Zn GB diffusion in fcc Rh (along the Σ3(111)[1-10] STGB)
functional: PBEsol
remark: the same calculation in r2SCAN missed its lab check
migration barrier of the pair of substitutional Zn and a vacancy on Rh sites (along [1-10]): 1.70 eV
migration barrier of the pair of substitutional Zn and a vacancy on Rh sites (along [11-2]): 1.70 eV